First-principles data

Formula  Symmetry  Theory  Remark  Result
MnGaAm2O6  P21/c  r²SCAN+U  -  nearest-neighbour Ga–O distance 1.90 Å; nearest-neighbour Mn–O distance 1.92 Å; nearest-neighbour Am–O distance 2.32 Å
tetragonal Ca-Pd-Ag-In compound Ca2Pd2AgIn5  P4/mbm, no. 127  DFT (r2SCAN)  -  hyperbolic window width 0.00 eV; average interband dielectric loss factor ε″ over the 800–2500 nm band 45
YbAgS2  I41/amd  DFT (r2SCAN)  -  Vzz(Ag) 1.59 ×10²¹ V/m²; (Vxx − Vyy)/Vzz at the Ag site 0.04; Vzz(S) 9.27 ×10²¹ V/m²; (Vxx − Vyy)/Vzz at the S site 0.17; magnitude of the S quadrupole coupling constant 15.6 MHz; highest NQR transition frequency for S 7.82 MHz
orthorhombic Na2(NH3)3BC3N3  Cmc2_1, no. 36  r²SCAN+rVV10  -  me*[100] 1.3 m0; effective electron mass in the c direction 4.6 m0; me*[010] 4.8 m0
orthorhombic FrHgPo  Immm, no. 71  r²SCAN+rVV10  -  mean Bader effective charge QB of Fr 0.75 e; mean Bader effective charge QB of Hg -0.10 e; mean Bader effective charge QB of Po -0.65 e
palmierite (lead potassium sulfate)  -  DFT (r2SCAN)  -  hole effective mass in the ab plane 2.4 m0; hole mass parallel to the c-axis 14 m0
TaAu  P4/nmm  DFT (r2SCAN)  -  R at λ = 450 nm 58 %; R at λ = 550 nm 59 %; R at λ = 633 nm 55 %; R at λ = 650 nm 55 %
monoclinic sodium copper palladium oxide Na2CuPd2O6  C2/m, no. 12  r²SCAN+U  -  occupation n_3d per Cu atom 9.2; occupied Cu 3d band centre relative to the VBM -3.39 eV; occupation n_4d per Pd atom 7.9; occupied Pd 4d band centre relative to the VBM -3.92 eV; occupation n_2p per O atom 5.0; occupied O 2p band centre relative to the VBM -3.21 eV
rhombohedral lithium calcium cadmium chloride Li2CaCdCl6  R3, no. 146  DFT (r2SCAN)  -  volume per atom 22.6 Å3/atom
hexagonal scandium ruthenium antimonide ScRuSb  P-62m, no. 189  DFT (r2SCAN)  -  plasma frequency ωp 3.63 eV; √⟨v_F²⟩ 5.05 ×10⁵ m/s; figure of merit ρ0λ 20.0 ×10⁻¹⁶ Ω m²; lowest plasma frequency ωp 1.48 eV; highest plasma frequency ωp in any direction 5.92 eV; ρλ product along the best axis 7.83 ×10⁻¹⁶ Ω m²
orthorhombic calcium platinum germanide CaPtGe2  Immm, no. 71  DFT (r2SCAN)  metallic, and in good metals electrons carry most of the heat  Pugh ratio (K/G) 2.18; longitudinal sound velocity vL 4.47 km s⁻¹; vt 2.38 km s⁻¹; mean acoustic wave velocity 2.66 km s⁻¹; Debye temperature 294 K; minimum lattice thermal conductivity 0.71 W/mK
triclinic C10H9CdNO8  P-1, no. 2  r²SCAN+rVV10  -  elastic stiffness C45 2.6 GPa; elastic stiffness C46 -1.8 GPa; elastic stiffness C56 -0.6 GPa
CuAsO3  R-3  DFT (r2SCAN)  -  CIELAB lightness 53; a* coordinate in CIELAB color space -6; color parameter b* 2; colour coordinate C* (CIELAB) 6
tetragonal ordered Mg0.2Hg0.8Se  I-4m2, no. 119  hybrid DFT (HSE06)  -  computed Eg (direct) 0.41 eV; computed Eg (with SOC) 0.30 eV; computed minimum direct band gap with spin-orbit coupling 0.30 eV
tetragonal Sr-Ag-Au-Zn compound Sr2AgAu3Zn4  P-4m2, no. 115  DFT (r2SCAN)  -  plasma frequency ωp 5.15 eV; √⟨v_F²⟩ 7.18 ×10⁵ m/s; figure of merit ρ0λ 14.1 ×10⁻¹⁶ Ω m²; lowest plasma frequency ωp 4.19 eV; highest plasma frequency ωp in any direction 5.57 eV; ρλ product along the best axis 11.7 ×10⁻¹⁶ Ω m²
Zr5BiP2  I4/mcm  DFT (r2SCAN)  -  R at λ = 450 nm 42 %; R at λ = 550 nm 48 %; R at λ = 633 nm 52 %; R at λ = 650 nm 53 %